PET-OMAD-S+D3(BJ) (machine-learned potential) run on ordered Mg0.5Zn0.5O [P3m1, trigonal], +2% [0001] uniaxial strain, lateral dimensions fixed finished: strain energy = 2.525 meV/atom, uniaxial normal stress (compression negative) = 3.519 GPa
MEAM (force field) run on FeCo2 [C2/m], +3% biaxial strain in the (001) plane, other dimensions held finished: strain energy = 25.37 meV/atom, average in-plane normal stress (+ tensile, − compressive) = 10.98 GPa
SevenNet-0 (machine-learned potential) run on Ruddlesden–Popper Sr3Ru2O7 [I4/mmm, tetragonal], uniaxial [110] strain of -1.5% finished: strain energy = 1.127 meV/atom, uniaxial normal stress (compression negative) = -1.784 GPa
PBE+D3(BJ) run on AlBNP [P-6m2, hexagonal], sheared by +1.5% between the [1-100] and [11-20] axes finished: strain energy = 1.376 meV/atom, shear stress = 2.100 GPa
vdW-DF-cx run on AgSbCl4 [C2/m], +3% biaxial strain in the (100) plane, other dimensions held finished: strain energy = 6.458 meV/atom, average in-plane normal stress (+ tensile, − compressive) = 1.212 GPa
non-SCC DFTB (tight binding) run on SiO2 [P6222], +1.5% uniaxial strain along [1-100] finished: strain energy = 1.135 meV/atom, uniaxial normal stress (compression negative) = 1.899 GPa
r2SCAN meta-GGA run on ZnAl2O4 spinel [Fd-3m], -2.4% biaxial strain in the (001) plane finished: strain energy = 10.79 meV/atom, average in-plane normal stress (+ tensile, − compressive) = -7.585 GPa
MACE-MPA-0 (machine-learned potential) run on SnSi4C [Cm, monoclinic], (010) in-plane biaxial strain of -1.5% finished: strain energy = 3.668 meV/atom, average in-plane normal stress (+ tensile, − compressive) = -2.035 GPa